Simulation summary

crystal & method & remark & result \\
\hline
reaction Mo(CH2CHCH2)Cp(CO)2* + H* → MoCp(CO)2* + CH3CHCH2* on Mo(110) & harmonic transition-state theory on r²SCAN+rVV10//rev-vdW-DF2 & the same calculation in rev-vdW-DF2 missed its lab check on barriers; only an estimate, as no saddle converged & log10 of the site-normalized forward rate constant in s⁻¹ at unit coverages, 200 °C -4.2; log10 of the site-normalized forward rate constant in s⁻¹ at unit coverages, 300 °C -0.9; log10 of the site-normalized forward rate constant in s⁻¹ at unit coverages, 400 °C 1.4; common logarithm of the rate constant of the back reaction in s⁻¹ per site, at 300 °C and unit coverages -6.9 \\
*CH$_{3}$OH → *CH$_{3}$O + *H over Ru(10$\bar{1}$5) & harmonic transition-state theory on r²SCAN+rVV10//rev-vdW-DF2 & the same calculation in rev-vdW-DF2 missed its lab check on barriers & log10 k$_{f}$(200 °C) in s⁻¹ 10.1; log10 k$_{f}$(300 °C) in s⁻¹ 10.6; log10 k$_{f}$(400 °C) in s⁻¹ 10.9; common logarithm of the rate constant of the back reaction in s⁻¹ per site, at 300 °C and unit coverages 2.0; log10 of the reaction probability per incident gas molecule at 300 °C 0.0 \\